Computed values

Formula  Symmetry  Case  Theory  Quadrupole coupling eQVzz/h of ⁶⁹Ga [MHz]  Net spin on the atom (in its Voronoi cell) [electrons]
β-gallia  C2/m, #12  C_O–Ge_Ga complex, charge 0, spin 1/2, on the Ga site with 4 O at a mean 1.84 Å and the O site with 3 Ga at a mean 1.87 Å, about C1 symmetry, nucleus: Ga with 1 C at 1.93 Å and 5 O at 1.97 to 2.20 Å, 1.93 Å from the atom with the most spin  PBEsol on HSE06 geometries  -50.0  0.004
wurtzite GaN  P63mc  Ge on Ga's site next to Mn on Ga's site, charge 0, spin 5/2, about C1 symmetry, nucleus: Ga with 4 N at 1.89 to 2.01 Å, 3.18 Å from the atom with the most spin  DD-PBE0 on HSE06 geometries  19.0  0.011